With r2SCAN meta-GGA, we obtain for CrB-type VB (space group Cmcm) a B p-projected N(EF) of 0.0168 per eV per atom of any kind.